Crystal	Symmetry	Functional	Formation enthalpy [eV per atom]	measured
Mn3Si	Fm-3m	LAK	-0.10	formation enthalpy = -137 kJ/mol (298 K)